DFT results

Compound, Theory, C-Si distance in the transition state (breaking bond) [Å], Magnitude of the transition state's imaginary frequency (rigid slab) [cm-1], Net Bader charge on the adsorbate in the transition state [e], Zero-point correction to the forward barrier [eV]
"SiF3CH3_ad → CH3_ad + SiF3_ad on ZrSi2(021) (Si-term., c < a < b)", rev-vdW-DF2, 2.20, 188, -0.60, -0.04